Calculated properties

Within r2SCAN+rVV10, Al,H-codoped polar orthorhombic HfO2 (Pca2₁) with Al on 3.12% of cation sites and H on 1.56% of anion sites (zero pressure, one Hf31AlO63H SQS) is found to have a mean static relative permittivity at constant strain of 21.0, a static dielectric constant along the long a axis at fixed strain of 18.5, a clamped static relative permittivity along b of 22.8 and a static relative permittivity εr along the polar c-axis at constant strain of 21.6.
Ruddlesden-Popper Sr5Ti4O13 with 4 Ba for Sr in 2 formula units (lowest arrangement found, stress-free, space group Fmm2, the ideal Ruddlesden-Popper cell's axes a ≤ b, single domain at 0 K and fixed strain) was studied in LDA (remark: the same calculation in r2SCAN+rVV10 missed its lab check; a very soft mode makes the permittivity uncertain along one axis; functionals disagree on how polar it is; the cell is polar, so this may be a frozen ferroelectric's response), where its ⟨εs⟩ equals 356, its a-axis static dielectric constant equals 510, its static relative permittivity along the b axis equals 510 and its εc(0) equals 50.3.